Computed values

We ran r2SCAN+D3(BJ) on Ga₈Se₅S₃ in P3m1 and found that its lattice constant a is 3.690 Å and its lattice constant c is 31.77 Å. We ran rev-vdW-DF2 on a (111)-oriented film of GaRh₃ (about 13 Å thick, with aluminum in place of the outermost gallium) and found that its work function is 5.2 eV. We ran r²SCAN on In₆N₂AsPSb₂ in Cm and found that its bulk modulus is 61 GPa. We ran optB88-vdW on Sr(La) (next to 4 Al and 4 Mg) in Al₂La₃Mg in P3̄m1 (1 out of 18) (remark: doubtful: it includes the strain energy of another functional's geometry) and found that its substitution energy is 0.4 eV.